| Crystal | Symmetry | Theory | Result |
|---|---|---|---|
| Co2LiO4 | Fd-3m | r²SCAN+rVV10 | DOS near EF (about ±0.4 eV) 0.654 states/eV per atom; spin polarisation of the electronic states near the Fermi level -75.60 %; largest local spin magnetic moment μ_spin 0.379 μ_B |
| FeVTa2 | Pm-3m | PBEsol+DMFT | largest screened d-shell local moment in the paramagnetic phase 0.326 μ_B; largest unscreened (instantaneous) d-shell local moment 1.846 μ_B; mass enhancement factor 1.287 |